Calculated properties

formula & space group & theory & r2SCAN volume at 300 K including vibrational effects [Å³ per atom] \\
\hline
NbCu3 & Cmcm & r²SCAN, at 300 K with vibrations & 13.22 \\
Mn$_5$Zn$_6$Ge$_3$N$_{14}$ & P3, #143 & r²SCAN, at 300 K with vibrations & 11.44 \\
Zr$_4$CaAs$_5$ & R$\bar{3}$m, #166 & r²SCAN, at 300 K with vibrations & 21.57 \\
RuGaO$_4$ & P2$_1$/c, #14 & r²SCAN, at 300 K with vibrations & 10.43 \\